## TiNiGeSi (Pm), +3% uniaxial strain parallel to [100]
DFT (PBEsol) results
density of states within about 0.2 eV of the Fermi energy: 0.573 states/eV per atom
strain energy: 6.041 meV per atom
applied uniaxial stress (σ > 0 for tension): 4.895 GPa

## HfTaNbC3 (I4mm)
rVV10 results
density of states within about 0.2 eV of the Fermi energy: 0.313 states/eV per atom

## Re2AgIn (P4/mmm)
r2SCAN+rVV10 results
density of states within about 0.2 eV of the Fermi energy: 1.012 states/eV per atom
mean magnitude of the group velocity on the Fermi surface: 4.223 10⁵ m/s

## hcp Ta (P63/mmc)
revPBE results
density of states within about 0.2 eV of the Fermi energy: 1.238 states/eV per atom
mean magnitude of the group velocity on the Fermi surface: 4.990 10⁵ m/s

## MnFeGaAs (P2_1), biaxially strained by +0.75% in the (010) plane
DFT (PBEsol) results
density of states within about 0.2 eV of the Fermi energy: 0.662 states/eV per atom
spin polarisation of the electronic states near the Fermi level: -57.41 %
largest atomic spin magnetic moment: 1.974 μB
strain energy: 1.162 meV per atom
mean in-plane normal stress in the tension-positive convention: 2.065 GPa

## Fe3PdNi2 (C2/m)
r2SCAN meta-GGA results
density of states within about 0.2 eV of the Fermi energy: 0.694 states/eV per atom
spin polarisation of the electronic states near the Fermi level: -62.40 %
largest atomic spin magnetic moment: 2.993 μB

## SnFeH2 (Cmmm)
DFT (PBE) results
density of states within about 0.2 eV of the Fermi energy: 0.652 states/eV per atom
spin polarisation of the electronic states near the Fermi level: -54.36 %
largest atomic spin magnetic moment: 2.091 μB

## CdHgBiF (P-6m2)
revTPSS results
density of states within about 0.2 eV of the Fermi energy: 0.218 states/eV per atom
mean magnitude of the group velocity on the Fermi surface: 6.039 10⁵ m/s

## Ti2AlN (P6_3/mmc), biaxially strained by -1.6% in the (0001) plane
DFT (PBE) results
density of states within about 0.2 eV of the Fermi energy: 0.465 states/eV per atom
strain energy: 7.151 meV per atom
mean in-plane normal stress in the tension-positive convention: -5.544 GPa

## rock-salt ZnS (Fm-3m)
DFT (PBE) results
remark: doubtful
density of states within about 0.2 eV of the Fermi energy: 0.112 states/eV per atom

## LuInAl2As4 (P4/mmm)
LAK results
density of states within about 0.2 eV of the Fermi energy: 0.283 states/eV per atom

## KBi2 (Fd-3m)
DFT-LDA results
remark: doubtful
density of states within about 0.2 eV of the Fermi energy: 0.605 states/eV per atom

## Sn (Pm-3m)
LDA (VWN) results
remark: doubtful
density of states within about 0.2 eV of the Fermi energy: 0.576 states/eV per atom
mean magnitude of the group velocity on the Fermi surface: 13.38 10⁵ m/s

## Zr2TaMoC4 (C2/m), biaxially strained by +1.5% in the (100) plane
DFT (PBE) results
density of states within about 0.2 eV of the Fermi energy: 0.381 states/eV per atom
strain energy: 8.733 meV per atom
mean in-plane normal stress in the tension-positive convention: 7.730 GPa

## AgCuNiSn (F-43m)
DFT (PBEsol) results
density of states within about 0.2 eV of the Fermi energy: 0.391 states/eV per atom
mean magnitude of the group velocity on the Fermi surface: 8.452 10⁵ m/s

## In2Te3, 2D sheet, at the lattice parameters of Sb2Te3
DFT (PBE) results
remark: doubtful
density of states within about 0.2 eV of the Fermi energy: 0.393 states/eV per atom